First-principles data

With r2SCAN, we obtain for an O atom (of a hydroxyl; neighbours Zn at 1.96 Å (which has 4 O), Zn at 2.10 Å (4 O), Zn at 2.20 Å (5 O); H at 0.966 Å; 0.97 Å from the defect) at interstitial H (charge -1; as a hydroxyl; nearest metals Zn at 2.5 Å, Zn at 2.5 Å, Zn at 2.7 Å, Zn at 3.2 Å and Zn at 3.6 Å) in amorphous InGaZnO4 of low density (5.53 g/cm³) (remark: such values missed their lab check; a learned potential made the glass; it may ionize in a larger cell; metals trap two of the electrons, and in HSE06 such forms are almost never as stable as charge +1; includes a lasting rearrangement of the glass) a C_Q(¹⁷O) of -6.74 MHz and an EFG asymmetry parameter η of 0.09.